{"formula": "ordered Sn0.5Ge0.25Si0.25", "sg": "R3m", "case": "In replacing Ge (In_Ge), dopant: In, 14.3%", "xc": "DFT-LDA", "a-axis lattice constant [Å]": 4.208, "lattice parameter c [Å]": 21.31, "mean dopant-site bond length (CN = 4) [Å]": 2.660, "relative change in volume per atom [%]": 0.692}
{"formula": "TaTi3Si4", "sg": "Pmmm", "case": "W substituting for Ta, 1 in 4", "xc": "GGA-PBEsol", "a-axis lattice constant [Å]": 3.541, "lattice constant b [Å]": 4.319, "lattice parameter c [Å]": 7.535, "mean dopant-site bond length (CN = 12) [Å]": 2.736, "relative change in volume per atom [%]": -0.476}
{"formula": "Ga2InScO6", "sg": "R3", "case": "Si replacing In (Si_In), substitution level 1/4", "xc": "GGA-PBE", "a-axis lattice constant [Å]": 5.240, "lattice parameter c [Å]": 14.04, "mean dopant-site bond length (CN = 6) [Å]": 1.873, "relative change in volume per atom [%]": -1.272}
{"formula": "ordered GaTe0.5Se0.5", "case": "sheet", "xc": "GGA-PBEsol", "a-axis lattice constant [Å]": 3.902, "average distance from each atom to its closest neighbor [Å]": 2.496, "thickness t measured between outermost atomic centres [Å]": 4.872, "average distance between Ga and its 4 nearest neighbours [Å]": 2.531}
{"formula": "ordered PtGe0.5Si0.5", "sg": "Pmma", "xc": "GGA-PBE", "a-axis lattice constant [Å]": 4.967, "lattice constant b [Å]": 4.973, "lattice parameter c [Å]": 5.046, "ρ [g/cc]": 13.08, "average distance from each atom to its closest neighbor [Å]": 2.500, "separation of the closest pair of atoms [Å]": 2.496}
{"formula": "Ge5Si2", "sg": "P-1", "xc": "GGA-PBEsol", "a-axis lattice constant [Å]": 3.971, "lattice constant b [Å]": 6.869, "lattice parameter c [Å]": 11.89}
{"formula": "NiCdO2", "sg": "R-3m", "xc": "GGA-PBEsol", "a-axis lattice constant [Å]": 3.121, "lattice parameter c [Å]": 15.42}
{"formula": "A15 IrTi3", "case": "Cd replacing Ir (Cd_Ir), dopant: Cd, 12.5%", "xc": "r²SCAN", "a-axis lattice constant [Å]": 5.025, "mean dopant-site bond length (CN = 12) [Å]": 2.896, "relative change in volume per atom [%]": 1.540}